Calculated properties

TS(Ti(CH3)Cl3 + SiH2Cl2 → Ti(SiHCl2)(CH3)Cl2 + HCl, gas-phase silylation), singlet path
functional: ωB97X-D3(BJ)
length of the developing hydrogen–chlorine bond: 1.41 Å
BO_Mayer(H–Cl) of the forming bond: 0.59

SrMoO3(001)/PbTiO3(001)/SrRuO3(001) stack, listed top to bottom, with both electrodes SrO-terminated and tetragonal P4mm PbTiO3, short-circuited, 17 cation planes thick, ending in TiO2, cubic perovskite SrRuO3 and cubic perovskite SrMoO3 strained to fit the film, abrupt single-domain model, polarized away from the top interface, reached by spontaneous reversal from the opposite polarity
functional: spin-polarized r2SCAN+rVV10 on geometries relaxed without spin
remark: the same calculation in HSE06 missed its lab check; carriers spilled into the film in r2SCAN+rVV10, so barriers and fields reflect a pinned band edge, not the interface
Schottky barrier for electrons Φ_Bn (P away from the contact): 0.80 eV
electron Schottky barrier height with polarization pointing toward the interface: -0.33 eV
depth of the valence-band maximum below the electrode Fermi level (P away from the interface): 1.18 eV
hole barrier height for polarization directed toward the interface: 2.30 eV

H-covered Si(001)-2×1, strained by −3.0% in its plane, neutral Ga atom on Si's site, 2.22 nm² cell
functional: r2SCAN+rVV10
mean length of the Ga atom's bonds to the host (in the sixth atomic layer): 2.35 Å
mean length of the Ga atom's bonds to the host (in the ninth atomic layer): 2.35 Å
mean length of the Ga atom's bonds to the host (in the top atomic layer, without that site's H): 2.36 Å

a-InGaZnO (In:Ga:Zn = 10:1:1), In atom (bonded to 5 O; 3.56 Å from the defect) at an O vacancy (charge +2; the missing O was bonded to 2 In and 2 Zn; nearest metals Zn at 2.2 Å, In at 2.3 Å, In at 2.5 Å, Zn at 2.5 Å and In at 3.4 Å)
functional: HSE06 on r2SCAN geometries
remark: such values missed their lab check, which had only other elements; a learned potential made the glass
¹¹⁵In NQCC (C_Q): -122 MHz

α-quartz SiO2(0001) with a geminal silanol density of 9.7 nm⁻², one impact of a neutral 25 eV Ar atom, incident along the normal, aimed at a point 0.1 Å from the highest Si atom, on a line that passes 1.36 Å from O at the top and 1.42 Å from O 0.2 Å below the top, slab at 0 K, depths below the host's highest atom, negative above it
functional: r2SCAN molecular dynamics
remark: the total energy wasn't well conserved; one trajectory, not a mean
projectile kinetic energy E_k at time 60.6 fs: 1.21 eV
projectile kinetic energy E_k at time 84.6 fs: 1.33 eV
projectile kinetic energy E_k at time 108.6 fs: 1.34 eV
projectile kinetic energy E_k at time 132.6 fs: 1.34 eV
projectile kinetic energy E_k at time 156.2 fs: 1.34 eV

surface reaction (CH3)3CNH2_ads → CH3C(CH2)(CH3)NH2_ads + H_ads on Ru(0001) with 7.9 × 10¹⁴ cm⁻² of preadsorbed NH, 1.02 nm² cell
functional: harmonic transition-state theory on optB88-vdW//rev-vdW-DF2
remark: the same calculation in rev-vdW-DF2 missed its lab check on clean surfaces' barriers; the layer rearranges into a higher form than its reference, and a lower one may exist; may be too fast, as any rise to the separated fragments isn't counted
decadic logarithm of the forward rate coefficient in s⁻¹ at 200 °C: 3.9
decadic logarithm of the forward rate coefficient in s⁻¹ at 300 °C: 5.4
decadic logarithm of the forward rate coefficient in s⁻¹ at 400 °C: 6.5

a-InGaZnO (In:Ga:Zn = 2:3:1), O atom (bonded to 1 In, 2 Ga and 1 Zn; 3.41 Å from the defect) at an O vacancy (charge 0; the missing O was bonded to 1 In, 1 Ga and 2 Zn; nearest metals Ga at 1.3 Å, Zn at 1.8 Å, Zn at 1.9 Å, In at 2.4 Å and In at 3.3 Å)
functional: DFT (r2SCAN)
remark: such values missed their lab check; a learned potential made the glass; the sign means little, as η is near 1
¹⁷O quadrupole coupling constant (C_Q): 2.87 MHz
electric field gradient asymmetry parameter: 0.99

transition state in the aqueous oxidation of the Si-H bond of Si(OSiH3)3-H (a cluster model of silicon's native oxide) by Cl2, 3 further explicit waters, etchant at 1 mol/L, one-step oxidation; at this point: Si-O forms, H-Cl forms, Si-H breaks, Cl-Cl breaks and H transfer
functional: ωB97M-V/SMD//B3LYP-D4
Si-H Wiberg bond order (bond to the leaving group): 0.82
net atomic charge of the silicon centre from intrinsic atomic orbitals: 1.61 e
IAO atomic charge on the departing H atom: -0.22 e
bond order (Wiberg) of the nascent Si–O bond: 0.32

N-for-O substitution in the near-interface region of an a-Al2O3/bixbyite In2O3(001) stack, 7.2 Å into the bixbyite In2O3 from interface 1
functional: HISS
remark: one site in one model; shallow levels aren't counted; the defect moves or rebonds away from this site; a more oxidized form may be more stable
net charge of the most stable defect state at E_F − E_V = 0 in bixbyite In2O3: 5 e

amorphous In-Ga-Zn oxide (In:Ga:Zn = 2:1:2), O atom (bonded to 2 In and 2 Zn; 3.59 Å from the defect) at an O vacancy holding one H (charge +1; as H on metal; the missing O was bonded to 3 In and 1 Zn; nearest metals In at 1.8 Å, Zn at 2.0 Å, In at 2.2 Å, Ga at 3.5 Å and Zn at 3.7 Å)
functional: HSE06 on r2SCAN geometries
remark: such values missed their lab check; a learned potential made the glass; includes a lasting rearrangement of the glass
¹⁷O quadrupole coupling constant (C_Q): 2.21 MHz

α-gallium oxide, La_Ga defect
functional: DD-RSH-CAM
remark: a further charge may be stable
maximum stable charge state: 1 e

disilicon dinitride oxide (Cmc2_1, orthorhombic), sinoite structure, axes c < b < a, in tension along [010], other stresses relaxed
functional: DFT (PBEsol)
remark: the same calculation in r2SCAN missed its lab check
ideal tensile strength (first maximum of the true stress): 49.5 GPa

a-InGaZnO (In:Ga:Zn = 1:4:1), In atom (bonded to 5 O; to 6 O without the defect; 3.96 Å from the defect) at an O vacancy (charge +2; the missing O was bonded to 2 Ga and 1 Zn; nearest metals Zn at 2.0 Å, Ga at 2.4 Å, Ga at 3.0 Å, Zn at 3.5 Å and In at 3.6 Å)
functional: DFT (r2SCAN)
remark: such values missed their lab check, which had only other elements; a learned potential made the glass
¹¹⁵In NQCC (C_Q): 170 MHz
electric field gradient asymmetry parameter: 0.18

adsorbate-free Al(111) surface, ordered monolayer of the alkyne C10H18 (R-C≡CH → RCC* + ½ H2, R = octyl), 4.84 molecules per nm², 1 per cell
functional: BEEF-vdW on rev-vdW-DF2 geometries
remark: not checked against measurements; a thicker slab binds a little more weakly
energy of reaction per attached molecule starting from the unfunctionalised substrate and the gas (negative if downhill): -0.76 eV

rutile (titanium dioxide), F_O–Al_Ti center, charge -1, spin 1/2, about C1 symmetry, nucleus: O with 3 Ti at 1.88 to 2.04 Å, 2.04 Å from the atom with the most spin, mean of 2 alike
functional: PBEsol on HSE06 geometries
isotropic ¹⁷O HFCC: 3.38 MHz
anisotropic ¹⁷O hyperfine coupling constant b (A∥ = a + 2b): -1.55 MHz
¹⁷O quadrupolar coupling constant C_Q: 1.03 MHz
N↑ − N↓ in the atom's Voronoi cell: 0.010 electrons

reaction Rh(MeCp)(chd)* → Rh(chd)* + (MeCp)* on Rh(111) precovered with 5.7 NH per nm², 1.57 nm² cell, chd: 1,3-cyclohexadiene
functional: RPBE//rev-vdW-DF2
remark: the barrier may be far too high, as the path may not begin at the reactant's lowest pose; DFT didn't follow the whole path
E_a,app (from the gas-phase reactant): 2.83 eV

N atom transfer from adsorbed CH3N to the Al-terminated NiAl(100) surface, leaving CH3*
functional: harmonic transition-state theory on optB88-vdW//rev-vdW-DF2
remark: the same calculation in rev-vdW-DF2 missed its lab check on barriers
decadic logarithm of the forward rate coefficient in s⁻¹ at 200 °C: -3.3
decadic logarithm of the forward rate coefficient in s⁻¹ at 300 °C: -0.2
decadic logarithm of the forward rate coefficient in s⁻¹ at 400 °C: 2.0
log10 of the site-normalized backward rate constant in s⁻¹ at unit coverages, 300 °C: -10.0

a-InGaZnO (In:Ga:Zn = 1:3:2), O atom (bonded to 1 In and 3 Zn; 2.87 Å from the defect) at an O vacancy holding two H (charge +2; as one H on metal and a hydroxyl; the missing O was bonded to 1 Ga and 3 Zn; nearest metals Zn at 1.8 Å, Zn at 1.9 Å, Ga at 2.2 Å, Zn at 2.9 Å and Ga at 3.3 Å)
functional: DFT (r2SCAN)
remark: not checked against measurements; a learned potential made the glass; without the cell's charged background, about 0.2 eV higher per unit of positive charge; with the core hole its sign may differ
ΔE_B(O 1s, initial state) with respect to the pristine-film O average: 0.09 eV
initial-state O 1s core-level shift (CLS) from the same atom's binding energy in the pristine structure: 0.21 eV

amorphous Ga-Zn mixed oxide with a molar Ga-to-Zn ratio of 2:1, Zn atom (bonded to 4 O; 3.48 Å from the defect) at an O vacancy holding one H (charge +1; as H on metal; the missing O was bonded to 2 Ga and 2 Zn; nearest metals Ga at 2.2 Å, Zn at 2.4 Å, Ga at 2.4 Å, Zn at 2.6 Å and Ga at 3.5 Å)
functional: DFT (r2SCAN)
remark: such values missed their lab check; a learned potential made the glass
⁶⁷Zn C_Q: 29.2 MHz
electric field gradient asymmetry parameter: 0.57

the reaction SiH4* + Cl* → SiH3* + HCl* on Si-terminated tetragonal MoSi2(112) precovered with 4.8 Cl per nm², 1.24 nm² cell
functional: RPBE//rev-vdW-DF2
remark: the surface itself rearranges; the layer rearranges into a higher form than its reference, and a lower one may exist
barrier height from the separately adsorbed reactants: 1.70 eV
reverse activation barrier from the separately adsorbed products: 0.95 eV
coverage-induced shift of the transition-state energy from its clean-surface value, both relative to the gas phase: 1.19 eV

Mo (Im-3m), B-F pair (interstitial B and F off-centre on a vacant Mo site), 108-site supercell
functional: PBEsol on rescaled r2SCAN geometries
remark: not checked against measurements; may include binding to the vacancy beside F; the interaction reaches far, so further shells and periodic images may matter
binding energy (most stable structure identified, positive for attraction and negative for repulsion): 2.013 eV

amorphous Ga-Zn mixed oxide with a molar Ga-to-Zn ratio of 5:1, O atom (neighbours Ga at 1.89 Å (which has 4 O), Ga at 1.92 Å (4 O), Ga at 1.97 Å (6 O), Zn at 2.07 Å (6 O)), defect-free, quenched sample 3, 1 eV broadening, energy scale calibrated to ZnO's measured peak
functional: r2SCAN with a full core hole
remark: such values missed their lab check; a learned potential made the glass
O K-edge absorption threshold (taken at a cross-section of 0.25 Mb): 533.45 eV
spectral centroid E_c of the oxygen K-edge absorption in the range 528 to 548 eV: 539.07 eV
O K-edge XANES peak energy (peak 1 of 3): 535.5 eV
O K-edge XAS peak position (peak 2 of 3): 538.6 eV
O K-edge absorption peak energy (3rd of 3 peaks): 542.8 eV

Si(100)-(2×1), with one OH and one H on each dimer, and every OH on the same side of the row, band of the rock of CH3 bonded to C (mixed with the rock of CH3 bonded to N; the highest in wavenumber of 3 such; 2 modes per cell) at the reacting site after the step O-H* + Hf(NEtMe)4 → O-Hf(NEtMe)3* + HNEtMe, 1.2 nm² cell
functional: rev-vdW-DF2
remark: not checked against measurements; the product may have lower forms
IR band intensity per simulation cell (electric field along the surface normal): 6.3 km/mol

Hf(NH2)Br4 adsorbed on Hf/N-terminated HfN(100)
functional: rev-vdW-DF2
shortest Hf-N distance (adsorbate Hf, surface N): 2.27 Å
shortest bond from adsorbate Hf to surface Hf: 3.30 Å
shortest Br-Hf distance (adsorbate Br, surface Hf): 2.71 Å
shortest N-Hf distance (adsorbate N, surface Hf): 2.24 Å
r_max(Hf–Br), adsorbate-internal bonds: 2.73 Å
hafnium–nitrogen bond length in the adsorbate: 2.20 Å